We ran r²SCAN+SOC on Ti4NbW3Cu4 (P-1) and found that its electronic density of states near the Fermi level (within about 0.4 eV) is 0.634 states/eV per atom.
We ran HSE06 on AlAs (Cmcm) and found that its calculated band gap Eg is 0.00 eV. Experimentally, AlAs (zincblende, F-43m) has a band gap of 2.15 eV (300 K, indirect, excitonic gap, photoluminescence).
When CsPbInBr5Cl (P1) (at 3 GPa) is calculated with PBEsol, the directional harmonic mean hole mass ⟨1/mh*⟩⁻¹ is 1.287 m_0.
When ordered CaSn0.5Si0.5P2 (I-4) (on the lattice of Cd2SnSiP4) is calculated with SOGGA11 (remark: doubtful), the directional harmonic mean hole mass ⟨1/mh*⟩⁻¹ is 1.091 m_0.
We ran HSE06 on Ba2CuFeO3S (P4/nmm) (-2.4% biaxial strain in the (100) plane) and found that its highest spin moment of any atom is 4.136 μB.
When NaAg2AlCl6 (Fm-3m) is calculated with PBEsol, the cell volume per atom is 22.7 Å3/atom.
When NpPd2Si2 (I4/mmm) is calculated with HSE06 (remark: not the ground state), the magnetic moment per atom is 0.86 μ_B/atom.
When TaCoIrNi (Pmmm) is calculated with LDA, the formation energy per atom is -0.46 eV/atom.
When SrNiO3 (P63mc) (-1.5% biaxial strain in the (11-20) plane) is calculated with PBEsol+DMFT, the maximum PM-phase persistent d-shell moment is 0.000 μB and the max. instantaneous d moment is 1.174 μB.
We ran HSE06 on beta-Ge3N4 (P63/m) (+3.6% shear strain between [1-100] and [11-20]) and found that its calculated band gap Eg is 3.81 eV.
We ran PBEsol on ScFe2CoC (P4/mmm) (remark: without LO-TO splitting) and found that its ω_max(Γ) is 665 1/cm.
We ran BLYP on CdInSbS (R3m) (remark: without LO-TO splitting) and found that its ω_max(Γ) is 239 1/cm.
When ScPtCo2 (P4/mmm) is calculated with r2SCAN, the magnetic moment per atom is 0.70 μ_B/atom.
We ran PBEsol on ordered InP0.2As0.8 (I4/mmm) and found that its formation energy per atom is -0.05 eV/atom.
We ran SevenNet-l3i5 (machine-learned potential) on ordered ZnSn0.5Ge0.5O3 (R3) and found that its bulk modulus K is 179 GPa.
When ordered TiTa0.5Nb0.5NiSi5 (I4/mmm) is calculated with r2SCAN, the electronic density of states near the Fermi level (within about 0.4 eV) is 0.379 states/eV per atom.
When Cr (Im-3m) (+0.5% biaxial strain in the (001) plane) is calculated with r2SCAN, the electronic density of states near the Fermi level (within about 0.2 eV) is 0.624 states/eV per atom, the average Fermi velocity is 5.599 10⁵ m/s, the strain-induced change in total energy is 1.039 meV/atom and the ⟨σ∥⟩ (tension positive) is 2.956 GPa.
We ran vdW-DF2 on FeSCl7 (P1) (remark: doubtful: it includes the strain energy of another functional's geometry) and found that its formation energy per atom is -0.63 eV/atom.
We ran r2SCAN on Sb3GaN4 (P3m1) (on the lattice of In3GaN4) and found that its mean nearest-neighbor separation is 2.077 Å and its ⟨d⟩ from the Sb site to its 4 NNs is 2.224 Å.
We ran PBEsol on La5YAs6 (C2/m) and found that its formation energy per atom is -1.54 eV/atom.
We ran r²SCAN0 on MgBeZn2Te4 (P3m1) and found that its calculated band gap Eg is 3.60 eV.
When NiPdSn2S6 (Cm) is calculated with r²SCAN+rVV10, the ⟨d⟩ from the Ni site to its 4 NNs is 2.249 Å.
When BeCdSe2 (I-42d) is calculated with SOGGA (remark: without LO-TO splitting), the ω_max(Γ) is 514 1/cm.
When IrAgCu2Ga4 (P3m1) is calculated with HSE06 (remark: doubtful: it includes the strain energy of another functional's geometry), the formation energy per atom is -0.21 eV/atom.